DFT results

According to r2SCAN, an O atom (bonded to 1 In and 3 Zn; 2.96 Å from the defect) at interstitial H (charge -1; as a hydroxyl; nearest metals Zn at 2.4 Å, In at 2.5 Å, Zn at 2.5 Å, Zn at 2.9 Å and Ga at 3.1 Å) in low-density amorphous structure of InGaZnO4 at 4.75 grams per cubic centimetre (remark: not checked against measurements; a learned potential made the glass; metals trap two of the electrons, and in HSE06 such forms are almost never as stable as charge +1; without the cell's charged background, about 0.2 eV higher per unit of positive charge; with the core hole its sign may differ) has an initial-state O 1s core-level binding energy shift relative to the O average in the defect-free film of -0.14 eV and an initial-state O 1s core-level binding energy shift relative to the same atom in the defect-free structure of 0.09 eV. At the LAK level, Zr2Zn (space group I4/mmm) (after r2SCAN structural relaxation) (remark: the lattice has imaginary phonons at 295 K in one or more functionals) shows a ballistic conductance per unit area across the (001) plane of 0.427 ×10¹⁵ S/m², a ballistic conductance per unit area across the (100) plane of 0.636 ×10¹⁵ S/m², a ballistic conductance per unit area across the (110) plane of 0.603 ×10¹⁵ S/m², a ballistic conductance per unit area across the (101) plane of 0.626 ×10¹⁵ S/m² and a ballistic conductance per unit area across the (111) plane of 0.599 ×10¹⁵ S/m². At the PBEsol on r²SCAN+rVV10 geometries level, a free-standing HfO2 slab (parent phase: polar orthorhombic Pca21, orientation: (011), cation layers: 8) (slab at +3% equibiaxial strain, polar axis along [001], coverage of 1 OH⁻ (positive face) and 1 H⁺ (negative face) per 39 Å²) (remark: not checked against measurements; sensitive to the arrangement of H) shows a vacuum level difference between the polar faces (positive minus negative) of 1.64 eV. At the HISS level, the H-O pair (H_i–O_i) in low quartz (SiO2) (spin magnetic moments of 1 and 0 μB in charge states 0 and -1, respectively, metastable in charge state -1) (remark: such values missed their lab check) shows a Franck–Condon shift dFC in charge state 0, from the geometry of charge state -1 of 2.05 eV, a Huang–Rhys S of the final charge state 0 after a vertical transition at the geometry of charge state -1 of 64, a 1D effective phonon energy ħΩ, charge 0, 0/-1 CCD of 28 meV, a Franck–Condon shift dFC in charge state -1, from the geometry of charge state 0 of 2.93 eV, a Huang–Rhys S of the final charge state -1 after a vertical transition at the geometry of charge state 0 of 53 and a 1D effective phonon energy ħΩ, charge -1, 0/-1 CCD of 52 meV. According to RPBE, hcp Ru(0001) / 12.3 C atoms nm⁻² / hcp Ru(0001) (bottom-to-top order, close-packed directions parallel) (remark: the same calculation in r2SCAN missed its lab check; an idealized interface) has a work of separation W_sep at the weakest plane of 3.73 J/m². At the r2SCAN level, an O atom (bonded to 2 Ga and 1 Zn; 2.71 Å from the defect) at an O vacancy (charge 0; the missing O was bonded to 2 Ga and 2 Zn; nearest metals Ga at 1.5 Å, Ga at 1.7 Å, Zn at 2.5 Å, Zn at 2.6 Å and Ga at 3.3 Å) in amorphous Ga-Zn mixed oxide with a molar Ga-to-Zn ratio of 5:1 (remark: such values missed their lab check; a learned potential made the glass) shows a ¹⁷O NMR quadrupolar coupling parameter C_Q of 5.80 MHz and an electric field gradient asymmetry parameter of 0.65. According to HSE06, a substitutional Ca impurity (Ca_Si) in diamond cubic Si (space group Fd-3m) has an upper limit of the stable charge-state range of 1 e. According to ωB97M-V//ωB97X-D3(BJ), gaseous BiOF (name: fluorooxobismuth) has an O(2p) character of the hole left by vertical ionisation of 88 %, a Bi(6p) character of the hole left by vertical ionisation of 4 %, a F(2p) character of the hole left by vertical ionisation of 4 % and a hole-orbital RMS radius (vertical ionisation) of 1.2 Å. According to ωB97X-D3(BJ), the gas-phase ligand exchange Rh(MeCp)(chd) + AlH3 → RhH(chd) + AlH2(MeCp) (chd: 1,3-cyclohexadiene) has an interatomic distance R(Rh-H) of the newly created bond in the first product of 1.60 Å, a Mayer bond order of the new Rh-H bond in the first product of 0.90, a charge on Rh in the first product from Hirshfeld population analysis of 0.22 e, an interatomic distance R(Al-C) of the newly created bond in the second product of 2.22 Å, an Al-C Mayer BO (bond formed, product 2) of 1.86 and a net charge on Al in the second product from Hirshfeld population analysis of 0.39 e. According to B2GP-PLYP-D3(BJ)//ωB97X-D3(BJ), gaseous RuEt (name: ethylruthenium) (remark: not checked against measurements) has a first VDE of the corresponding monoanion of 0.55 eV. According to r²SCAN with HSE06 band edges, a P atom occupying a N lattice site (P_N) in ScAl7N8 (space group Cm) (ordered alloy, Wyckoff position 2a, neighbors: 4 Al, mean distance 1.94 Å, optimal growth conditions for incorporation on this site, element-referenced chemical potentials P: -2.08 eV, N: -3.05 eV) (remark: the host itself is unstable; the chemical potentials are unsure; an unsure finite-size correction; not checked against measurements) has a charge-state +5 formation energy (EF at the VB maximum) of -1.05 eV, a charge-state +4 formation energy (EF at the VB maximum) of -0.32 eV and a charge-state +3 formation energy (EF at the VB maximum) of -0.27 eV. At the r²SCAN+rVV10 level, acetylacetone (enol) adsorbed on bare cubic TaN(100), distorted (0.65 intact molecules per nm²) (remark: the thin slab distorts; the surface is metastable, as it has a lower form; at best metastable, as a reacted form is lower in r2SCAN+rVV10) shows a total Bader charge summed over the adsorbate atoms, net of nuclear charge of -1.18 e and an adsorption-induced work function change of -0.09 eV. According to ωB97M-V//ωB97X-D3(BJ), the gas-phase reaction Al(CH3CH(CH3)O)(CH3)2 + SiH3NHSiH3 → Al(N(SiH3)2)(CH3)2 + CH3CH(CH3)OH (second reactant: a molecular model of an imide bridge; surface modeled: silicon nitride) has an Eckart tunnelling factor κ at 100 °C for the highest TS of 1, an Eckart tunnelling factor κ at 200 °C for the highest TS of 1, an Eckart tunnelling factor κ at 300 °C for the highest TS of 1 and an Eckart tunnelling factor κ at 400 °C for the highest TS of 1. At the RPBE level, Co at the coincidence interface of Mo(110) with Ta-terminated WC-type TaN(0001) (one solute atom per 1.05 nm², matched at 15:14 surface cells, rotated by 0.4°, TaN strained by 1.4% and -0.7%) (remark: the same calculation in r2SCAN missed its lab check; an idealized interface, with no sites tried inside the TaN) shows a free-surface minus interface segregation energy per solute atom (Rice-Wang, negative = embrittling), with the solute on the TaN fracture surface of -0.43 eV. According to RPBE + transition-state theory with a kT/h prefactor, an unsaturated bond on three-coordinate Si (nearest neighbors Ge, O and Si) near the boundary between SiO2 and the (001) face of Si0.5Ge0.5 strained to the lattice parameter of Si (0.7 Å into the Si0.5Ge0.5 from interface 2, total charge 0, reaction: Si-H → bare Si + H in a nearby bond) (remark: one path at one site in one model; the same calculation in HSE06 missed its lab check) has a base-10 logarithm of the zero-point-corrected forward rate in s⁻¹ at 125 °C of -19.7, a base-10 logarithm of the zero-point-corrected forward rate in s⁻¹ at 400 °C of -6.1, a zero-point-corrected log10 of the reverse reaction rate in s⁻¹ at 125 °C of 4.9 and a zero-point-corrected log10 of the reverse reaction rate in s⁻¹ at 400 °C of 8.4. At the collision theory for hard spheres 5 Å across level, the gas-phase oxidative addition IrCp(CO) + HI → IrHCpI(CO) (remark: not checked against measurements; no saddle was found, and the real rate may be far lower; needs a change of spin, so may be far slower; may be far slower at low pressure) shows a log10 of the upper-bound rate coefficient in cm³/(molecule·s) at the high-pressure limit (HPL) for the singlet route at 100 °C of -9.6, a log10 of the upper-bound rate coefficient in cm³/(molecule·s) at the high-pressure limit (HPL) for the singlet route at 200 °C of -9.6, a log10 of the upper-bound rate coefficient in cm³/(molecule·s) at the high-pressure limit (HPL) for the singlet route at 300 °C of -9.5 and a log10 of the upper-bound rate coefficient in cm³/(molecule·s) at the high-pressure limit (HPL) for the singlet route at 400 °C of -9.5. At the r²SCAN on HSE06 geometries level, a vacancy (V_C) in diamond (C) (charge -2, spin 1, about C3v symmetry, nucleus: C with 3 C at 1.49 to 1.50 Å, with the most spin, mean of 3 alike) (remark: in a test radical the isotropic part was over 25% off the all-electron value) shows an A_iso(¹³C) of 149 MHz and a dipolar ¹³C hyperfine coupling constant T (A∥ = a_iso + 2T) of 28.6 MHz. At the PBEsol level, F at the Σ11 (113)[1-10] symmetric tilt grain boundary in bcc Mo (one solute atom per 0.99 nm²) (remark: the same calculation in r2SCAN missed its lab check) shows an E_seg,min (from a bulk Mo substitutional site, negative if bound) of -2.60 eV. According to transition-state theory on rev-vdW-DF2//r²SCAN+rVV10, the reaction O-H* + Ru(EtCp)2 → O-Ru(EtCp)* + EtCpH (Ru(EtCp)2 = bis(ethylcyclopentadienyl)ruthenium) at a full inhibitor layer of bis(dimethylamino)dimethylsilane (bound by SiMe2(NMe2)2 + H* → SiC4H12N* + C2H7N; 3.1 per nm²), less one molecule per cell, on OH-terminated amorphous Ta2O5 (4.7 OH nm⁻²) (lateral cell area 1.27 nm², under 10 Pa of gas) (remark: not checked against measurements; one patch of a glass that a learned potential made; the slab has a lower form; with estimated vibrations) has an Arrhenius activation energy for product desorption into the gas phase at 250 °C of 1.14 eV and a log10 of the first-order rate constant for desorption of the gaseous product in s⁻¹ at 250 °C of 8.7. At the ωB97M-V//ωB97X-D3(BJ) level, gaseous PdH2 (name: palladium dihydride) shows a Pd 4d character of the excess-electron orbital in the relaxed anion of 37 %, a H 1s character of the excess-electron orbital in the relaxed anion of 31 %, a Pd 5s character of the excess-electron orbital in the relaxed anion of 23 %, a proportion of the added electron's orbital lying outside the occupied shells of the free atoms at the optimized anion geometry of 9 % and an rms radius of the added electron's orbital at the anion equilibrium geometry of 1.7 Å. According to RPBE + transition-state theory with r²SCAN vibrations, VSi2 (space group P6222) (off-stoichiometric, +0.2 at.% Si) (remark: the same calculation in r2SCAN missed its lab check on diffusion in compounds; leaves out a mechanism that could be faster; a lower path may exist) has an Arrhenius activation energy of the basal-plane mass-transport diffusion coefficient of Si (not the tracer coefficient) at 300 °C of 3.43 eV, a log10 of the mass-transport (not tracer) diffusion coefficient of Si in cm²/s at 100 °C in the basal plane of -45.8, a log10 of the mass-transport (not tracer) diffusion coefficient of Si in cm²/s at 300 °C in the basal plane of -29.7 and a log10 of the mass-transport (not tracer) diffusion coefficient of Si in cm²/s at 400 °C in the basal plane of -25.2. According to PBE0-D3(BJ), the gas-phase reaction TiF2 → TiF + F has a bond strength as the dissociation enthalpy at T = 298 K of 604.9 kJ mol⁻¹ and a reaction entropy change at 298 K, 1 bar of 119 J/(mol K). According to ωB97M-V/SMD//B3LYP-D4 with 12 explicit outer waters and a learned potential's vibrations, the aqueous conversion of [Cu(C6H6O7)(H2O)3] (octahedral, doublet, ligand bound by 1 alcohol OH and 2 carboxyl O, protonated at carboxyl O and coordinated alcohol O) to [Cu(C6H6O7)(H2O)2] (square pyramidal, doublet, ligand bound by 1 alcohol OH and 2 carboxyl O, protonated at carboxyl O and coordinated alcohol O) (balanced by liquid water; ligand, in any protonation state: citrate) (remark: not checked against measurements; unsure by about 10 kJ/mol) has a standard Gibbs free energy change at 25 °C of 3.0 kJ mol⁻¹. At the rev-vdW-DF2 level, the cyclic fragment cyclo[CCHCHCHCH] adsorbed on Si-terminated MoSi2(112) in its tetragonal form shows a shortest adsorbate-to-substrate C–Si bond distance of 1.87 Å, a shortest adsorbate-to-substrate C–Mo bond distance of 2.56 Å, a longest C–C bond in the adsorbed species of 1.49 Å and an adsorbate C–H bond length of 1.09 Å. At the optB88-vdW//rev-vdW-DF2 level, CH2CHCCH2(ads) → CH2CCHCH(ads) + H(ads) on the Ir(111) surface (remark: not checked against measurements) shows a ΔE_rxn (species adsorbed separately) of 0.13 eV. According to RPBE//rev-vdW-DF2, the reaction Al(CH3)3* + WF6* → Al(CH3)3F* + WF5* on W(110) (remark: this method puts whole depositions too far uphill; an adsorbed state has a lower form, perhaps behind a barrier; a pose with a barely broken bond is lower) has a ΔE_rxn (species adsorbed separately) of -1.46 eV. According to harmonic transition-state theory on RPBE//rev-vdW-DF2, SiH2CH3(ads) → SiHCH3(ads) + H(ads) on the Cu(111) surface has a log10 of the rate constant of the forward reaction in s⁻¹ at 200 °C of 10.0, a log10 of the rate constant of the forward reaction in s⁻¹ at 300 °C of 10.5, a log10 of the rate constant of the forward reaction in s⁻¹ at 400 °C of 10.9 and a common logarithm of the rate constant of the back reaction in s⁻¹ per site, at 300 °C and unit coverages of 10.9. According to r2SCAN, polar orthorhombic (Pca21) HfO2 with Al on 12.5% of the cation sites and compensating vacancies on 3.12% of the O sites, with the dopants filling adjacent cation planes in turn, normal to the polar phase's c axis (stress-free, Hf28Al4O62 cell) (remark: not checked against measurements) has a tr(ε∞)/3 of 4.47. At the r²SCAN+rVV10 level, a free-standing (011) film of 8 cation layers cut from polar orthorhombic (Pca21) Hf0.5Zr0.5O2 (polar axis c, Hf and Zr in alternate planes, with 4 H2O taken up on each face and 1 × (H⁺ taken off on the positive face and H⁺ added on the negative face) per 37 Å² cell) (remark: not checked against measurements) shows an ECoN in cation layer 7 (numbered from the positive face of the polarization) of 6.8 and an ECoN in cation layer 8 (numbered from the positive face of the polarization) of 6.3. At the HSE06 level, F-decorated O vacancy near the interface of amorphous HfO2 on amorphous In2O3 (at a depth of 2.0 Å in amorphous HfO2 from interface 1) (remark: one site in one model; a lower structure may be missing; not checked against measurements) shows an Eb(F) referenced to F interstitial 5.1 Å inside a-HfO2, bound > 0, EF = EV of a-In2O3 of 2.17 eV, a binding energy versus interstitial F 5.1 Å into amorphous HfO2, positive if bound, EF at the center of the a-In2O3 band gap of 2.17 eV and a fluorine binding energy with respect to interstitial F 5.1 Å into amorphous HfO2 (positive = bound), Fermi level at the conduction-band minimum of amorphous In2O3 of 2.17 eV. At the r2SCAN level, an In atom (with a share of the trapped electrons; neighbours O at 2.20, 2.21, 2.31, 2.34 and 2.39 Å; nearest metal Zn at 2.95 Å; 2.98 Å from the defect) at interstitial H (charge -1; as a hydroxyl; nearest metals Zn at 2.4 Å, Zn at 2.4 Å, Zn at 2.5 Å, Ga at 2.8 Å and In at 3.0 Å) in amorphous In-Ga-Zn oxide (In:Ga:Zn = 1:1:2) (remark: not checked against measurements; a learned potential made the glass; it may ionize in a larger cell; metals trap two of the electrons, and in HSE06 such forms are almost never as stable as charge +1; without the cell's charged background, about 0.2 eV higher per unit of positive charge; with the core hole its sign may differ) shows an initial-state In 1s core-level binding energy shift relative to the In average in the defect-free film of 0.41 eV and an initial-state In 1s core-level binding energy shift relative to the same atom in the defect-free structure of 0.08 eV. At the r²SCAN+rVV10 level, layered hexagonal (held flat) ZnO with Mg on 33.3% of the cation sites (clamped to the wurtzite phase's (0001) plane at -3% biaxial strain, one quasi-random Zn32Mg16O48 cell) (remark: not checked against measurements) shows a relative energy (wurtzite film = 0) of 361.4 meV per formula unit.